First-principles data

Task: estimate the transition-state theory on optB88-vdW//r2SCAN+rVV10 result for the reaction HfCl4 → HfCl3* + Cl* at a full inhibitor layer of butanethiol (bound by BuSH → C4H9S* + ½ H2; 6.1 per nm²), less one molecule per cell, on clean Co(0001) (1.47 nm² supercell, gas pressure 10 Pa) (remark: not checked against measurements; from a constrained structure, not a true saddle; the top may be a constrained point on the way into the layer; with estimated vibrations).
Answer: Arrhenius activation energy of the reaction from the adsorbed state at 250 °C 1.10 eV, log10 of the first-order rate constant for reaction of the adsorbed species, in s⁻¹, at 250 °C 1.5, decadic logarithm of the reverse reaction rate constant, k in s⁻¹, at 250 °C 4.2 and log10 of the forward rate per site in s⁻¹ at 250 °C, ignoring the reverse reaction -6.3

Task: estimate the transition-state theory on HSE06-D3(BJ)//r2SCAN+rVV10 result for (cyclopentadienyl)tris(dimethylamido)hafnium adsorbed on a full inhibitor layer of methanesulfonic acid (bound by MeSO3H + OH* → CH3SO3* + H2O; 3.4 per nm²), less one molecule per cell, on amorphous SiO2 with 4.1 OH per nm² (1.45 nm² cell, gas at 10 Pa) (remark: not checked against measurements; one patch of a glass that a learned potential made; the slab has a lower form; with estimated vibrations).
Answer: base-10 logarithm of the equilibrium fractional coverage of the intact adsorbate at 250 °C, without reactions -7.7

Q: What does r²SCAN give for an O atom (neighbours Ga at 1.83 Å (which has 4 O), Zn at 1.86 Å (3 O), Ga at 1.92 Å (3 O); 2.27 Å from the defect) at an O vacancy (charge 0; the missing O was bonded to 1 In, 1 Ga and 1 Zn; nearest metals Ga at 1.5 Å, In at 1.9 Å, Zn at 2.2 Å, Ga at 3.3 Å and Ga at 3.4 Å) in low-density a-InGaZnO4 (ρ = 4.75 g/cm³) (remark: not checked against measurements; a learned potential made the glass; with the core hole its sign may differ)?
A: The initial-state O 1s core-level binding energy shift relative to the O average in the defect-free film is 0.31 eV and the defect-induced initial-state shift in the O 1s binding energy of the same atom is 0.66 eV.

Task: estimate the r2SCAN with HSE06 band edges result for hydrogen in an interstitial position in CuAu-ordered Ga0.5Al0.5As (space group P-4m2) (ordered alloy, elemental reference states for all atomic chemical potentials) (remark: a lower state may be missing; not checked against measurements).
Answer: defect formation enthalpy with the Fermi energy at midgap 1.35 eV and favored charge state for the Fermi level at the gap center -1 e

Q: What does r2SCAN + Landauer transport give for Cu at the Σ5 (210)[001] symmetric tilt grain boundary in fcc Ir (sitting substitutionally on Ir positions, solute excess counted as 6.05 solute atoms per nm²) (remark: this method missed its lab check on pure metals' clean boundaries; may not be converged)?
A: The excess specific resistance relative to the clean boundary is 0.532 fΩ m², the specific resistance is 0.987 fΩ m², the mean electron reflectivity is 66.9 % and the Landauer conductance per unit area is 0.6781 ×10¹⁵ S/m².

Q: What does PBEsol + Boltzmann transport with a constant mean free path give for ScCd3 (space group P6_3/mmc) (r2SCAN lattice parameters and atomic positions) (remark: the same calculation in r2SCAN missed its lab check; the mean Hall coefficient's sign depends on the scattering that is assumed)?
A: The weak-field ordinary Hall coefficient at 295 K with the magnetic field along the a axis is -1.41 ×10⁻¹⁰ m³/C, the low-field ordinary Hall coeff. (295 K, B ∥ c, n-type negative) is 6.59 ×10⁻¹⁰ m³/C and the directional mean of the ordinary Hall coefficient for ωcτ ≪ 1 at 295 K (RH < 0 for electrons) is 1.26 ×10⁻¹⁰ m³/C.

Task: estimate the LAK on r2SCAN geometries result for an In atom (neighbours O at 2.04, 2.12, 2.17, 2.21 and 2.25 Å; nearest metal In at 3.13 Å; 3.01 Å from the defect) at an O vacancy holding one H (charge 0; as H on metal; the missing O was bonded to 3 In and 1 Ga; nearest metals In at 2.2 Å, Ga at 2.5 Å, In at 2.7 Å, In at 2.9 Å and Zn at 3.4 Å) in amorphous In-Ga-Zn-O (In:Ga:Zn = 5:1:6) (remark: not checked against measurements; a learned potential made the glass; it may ionize in a larger cell; the isotropic part lacks core polarization; this form is never the stable one in HSE06).
Answer: a_iso(¹¹⁵In) 81.0 MHz, weakest principal hyperfine coupling to the indium-115 nucleus 78.0 MHz, intermediate-magnitude principal value of the ¹¹⁵In hyperfine tensor 78.0 MHz and ¹¹⁵In A-tensor principal value (largest by absolute value) 88.0 MHz

Task: estimate the HSE result for a native silicon interstitial in 4H-SiC (4H polytype, charge -1, spin 1/2, about C1 symmetry, nucleus: Si with 4 C at 1.82 to 1.91 Å and 1 Si at 2.48 Å, 2.48 Å from the atom with the most spin) (remark: this charge is never the stable one; the isotropic part lacks core polarization).
Answer: isotropic part of the ²⁹Si hyperfine tensor -20.8 MHz and anisotropic HF interaction constant b for ²⁹Si (defined by A∥ = a + 2b) -0.25 MHz

Q: What does r2SCAN+rVV10 give for a C atom (bonded to 3 H and C) of intact adsorbed EtSH on bare TiN (100) substrate (surface concentration Γ = 0.86 nm⁻²)?
A: The length of the shortest carbon–hydrogen bond is 1.09 Å, the largest bonded C–H distance is 1.10 Å, the d_C-C is 1.52 Å and the height along the surface normal, measured from the adsorbate-free slab's topmost heavy atom is 3.3 Å.

Q: What does r2SCAN+rVV10 give for a (110) slab in vacuum with 10 cation layers cleaved from bulk rock-salt MgO (space group Fm-3m) (biaxially strained by +2%, no adsorbates) (remark: not checked against measurements; the k-mesh can miss a band edge)?
A: The mean IE of the two faces is 4.97 eV, the electron affinity referenced to the mean vacuum level of the two surfaces is 2.28 eV and the computed bandgap energy (counting any surface states) is 2.69 eV.

Task: estimate the a collision-limit estimate on r2SCAN-D4//PBE0-D3(BJ) with Lindemann falloff result for the gas-phase reaction cyclo[C(CH2)CHCHCHCH] → cyclo[C(CH)CHCHCHCH] + H (remark: not checked against measurements).
Answer: upper bound on the rate constant as log10(k/s⁻¹), 300 °C, 100 Pa N2 -23.5

Task: estimate the r²SCAN result for the 36 Ga atoms in amorphous In-Ga-Zn-O (In:Ga:Zn = 1:3:2) (undefected host, quenched structure no. 4) (remark: not checked against measurements; a learned potential made the glass).
Answer: mean initial-state ΔEB(Ga 1s) for the 30 sites with Ga–O coordination number 4 (zero at the mean of all Ga sites) 0.01 eV and mean initial-state ΔEB(Ga 1s) for the 6 sites with Ga–O coordination number 5 (zero at the mean of all Ga sites) -0.07 eV

Q: What does GGA-PBEsol give for t-Hf0.5Zr0.5O2:Y (P42/nmc) with 6.25% Y on the cation sublattice and 1.56% charge-compensating V_O on the O sublattice (polar-phase (111) in-plane lattice, ε∥ = 0%, this phase in its lowest-energy epitaxial orientation, single quasirandom Hf15Zr15Y2O63 supercell) (remark: not checked against measurements)?
A: The pseudocubic short-axis length is 5.070 Å, the bpc (apc ≤ bpc ≤ cpc) is 5.083 Å and the maximum pseudocubic lattice parameter is 5.167 Å.

Q: What does HSE06 on r2SCAN geometries give for an O atom (bonded to 1 In and 2 Ga; 3.08 Å from the defect) at an O vacancy holding one H (charge +1; as H on metal; the missing O was bonded to 1 In, 2 Ga and 1 Zn; nearest metals Zn at 1.9 Å, In at 2.0 Å, Ga at 2.4 Å, Ga at 2.9 Å and Ga at 3.2 Å) in amorphous In-Ga-Zn-O (In:Ga:Zn = 1:2:1) (remark: such values missed their lab check; a learned potential made the glass; includes a lasting rearrangement of the glass)?
A: The ¹⁷O C_Q is 5.92 MHz.

Q: What does r2SCAN+rVV10 give for iPrOH adsorbed on Ru(0001), with a full layer of H in fcc hollows (not dissociated, surface concentration 0.99E14 cm-2)?
A: The Q_Bader(adsorbate), net is 0.01 e and the Φ(with adsorbate) − Φ(without adsorbate) is -0.37 eV.

Q: What does HSE give for interstitial hydrogen in amorphous indium zinc oxide (In:Zn = 5:1) (remark: a learned potential made the glass; the activation energy is too high, to judge by measurements)?
A: The sample-to-sample σ of the long-range Em referenced to the deepest site, q = +1 is 0.14 eV.